Computed values

monoclinic arsenic triselenide [P21/c], Rh-for-As substitution (Rh_As), on the 4e site with 3 Se neighbours at a mean 2.42 Å
functional: DD-RSH-CAM
Rh–Se nearest-neighbour bond length for charge +2: 2.37 Å
Δr(Rh) from the lattice site, q = +2: 1.09 Å
Rh–Se nearest-neighbour bond length for charge 0: 2.35 Å
Δr(Rh) from the lattice site, q = 0: 0.50 Å
Rh–Se nearest-neighbour bond length for charge -1: 2.45 Å
Δr(Rh) from the lattice site, q = -1: 0.48 Å